Crystal  System  Functional  Remark  Energy of the heaped or upright form less the flat-lying form [eV]
4-atom Ni nanocluster on the hydroxylated α-Al$_2$O$_3$(0001) surface carrying 15.3 bridging OH per nm²  unreacted on the surface  HSE06+D3(BJ)//r²SCAN+rVV10  the same calculation in r2SCAN+rVV10 missed its lab check; may include a change of the surface itself; the program warned about an electronic state; the flat form isn't level  -0.10
4-atom Cu cluster on hydroxylated monoclinic HfO2(-111), with 2.3 terminal OH and 2.3 bridging OH per nm²  unreacted on the surface  rev-vdW-DF2  the same calculation in r2SCAN+rVV10 missed its lab check  0.72
6-atom Mo cluster on the TiN(111) surface terminated with a monolayer of O substituting for the next N layer  unreacted on the surface  r²SCAN+rVV10  this method missed its lab check; an idealized termination  -0.12
monolayer MoS$_2$ with an adsorbed Sb_6 cluster  unreacted on the surface  HSE06+D3(BJ)//r²SCAN+rVV10  the same calculation in r2SCAN+rVV10 missed its lab check; the flat form isn't level  -1.85